First-principles data

Compound & Space group & System & Method & Remark & Work function Φ [eV] \\
\hline
ZrVAs2Cl2 & Pm & sheet, 2 layers & PBE+D3(BJ) & doubtful & 4.97 \\